compound; symmetry; case; functional; result; experiment
cubic AlSrLi3Te4; P-43m, no. 215; -; GGA-PBE; "lowest optical phonon frequency at Γ (imaginary shown as negative) 46.09 cm^-1; relative permittivity ε_r (electronic contribution, averaged over directions) 5.624; direction-averaged n(0) 2.372; Δn (n_e − n_o) 0.000"; -
InBiC3N6; R3c; -; GGA-PBEsol; lowest optical phonon frequency at Γ (imaginary shown as negative) 50.65 cm^-1; -
α-GaN; -; ε_biax = +2.4% in the (0001) plane; GFN1-xTB (tight binding); lowest optical phonon frequency at Γ (imaginary shown as negative) 95.47 cm^-1; -
orthorhombic TaLiO3; Cmcm, no. 63; -; GGA-PBEsol; "lowest optical phonon frequency at Γ (imaginary shown as negative) 66.18 cm^-1; relative permittivity ε_r (electronic contribution, averaged over directions) 3.263; direction-averaged n(0) 1.806"; TaLiO3 (R3c): electronic permittivity 4.5 (single crystal, in the basal plane, 300 K, infrared reflectivity fit), refractive index 2.176 (single crystal, n0)
cubic TiSiO4; F-43m, no. 216; -; GGA-PBEsol; "lowest optical phonon frequency at Γ (imaginary shown as negative) 18.85 cm^-1; relative permittivity ε_r (electronic contribution, averaged over directions) 2.597; direction-averaged n(0) 1.612; Δn (n_e − n_o) 0.000"; -
trigonal ordered Cd0.5Hg0.5Te; P3m1, no. 156; 2 GPa; DFT-LDA; lowest optical phonon frequency at Γ (imaginary shown as negative) 19.02 cm^-1; -
AgCuO; Cmme; -1% uniaxial strain along [001]; GGA-PBEsol; lowest optical phonon frequency at Γ (imaginary shown as negative) 34.53 cm^-1; -
tetragonal ZrSnBa2O6; P4/mmm, no. 123; -; MACE-MPA-0 (machine-learned potential); lowest optical phonon frequency at Γ (imaginary shown as negative) 72.85 cm^-1; -